First-principles data

With r2SCAN+rVV10, we obtain for Li_Al substitutional defect at the 180° DW on (10-10) in wz-AlN (zigzag-type IDB*, defect charge state -2, defect coverage of one per 185 Å² of wall) (remark: not checked against measurements; uncorrected for its images' field, which can attract the wall) a domain-wall binding energy of the defect (positive = bound) of 0.266 eV and an absolute difference in defect energy between the two domains of 0.000 eV.

Calculations on tetragonal BaTiO<sub>3</sub> with Sc replacing Ti at the 180° domain wall on (100) (SrTiO<sub>3</sub>-clamped a and b axes, net charge -1 on the defect, crystal coordinates (0.5, 0.5, 0.5) in the non-polar parent cell, defect density on the wall 1 per 65 Å²) with r2SCAN on r2SCAN+rVV10 geometries (remark: not checked against measurements; uncorrected for its images' field, which can attract the wall) yield a domain-wall binding energy of the defect (positive = bound) of 0.031 eV and an absolute difference in defect energy between the two domains of 0.000 eV.

Calculations on V_Al at a (21-30) 180° domain wall in wurtzite AlN (IDB* structure, kink-kink separation 2.5 cells, kink-mediated wall motion using the existing kinks, defect charge state q = -3, areal density 1/(123 Å²) on the wall) with PBEsol on r2SCAN+rVV10 geometries (remark: not checked against measurements; the wall is held partway through a step, so it depends on the defects' spacing; uncorrected for its images' field, which can attract the wall) yield a domain-wall binding energy of the defect (positive = bound) of 0.750 eV.

With HSE06 on r2SCAN+rVV10 geometries, we obtain for Al substituting for Hf at the 180° domain wall on (010) in ferroelectric orthorhombic (Pca2_1) HfO<sub>2</sub> (tetragonal pattern maintained, polar layers aligned, -1% biaxial strain orthogonal to the polar axis, defect charge q = -1, located at (0, 0, 0) of the non-polar parent cell, one defect per 53 Å² of wall) (remark: not checked against measurements; the wall slides freely from some places; the wall is held partway through a step, so it depends on the defects' spacing; uncorrected for its images' field, which can attract the wall) a domain-wall binding energy of the defect (positive = bound) of 0.272 eV.

With LDA on r2SCAN+rVV10 geometries, we obtain for F in place of O at the 180° domain wall on (21-30) in wurtzite ZnO (an IDB* with a kink every 2½ cells, whose step moves those kinks, charge +1, one defect per 89 Å² of wall) (remark: not checked against measurements; uncorrected for its images' field, which can attract the wall) a domain-wall binding energy of the defect (positive = bound) of 0.157 eV and an absolute difference in defect energy between the two domains of 0.001 eV.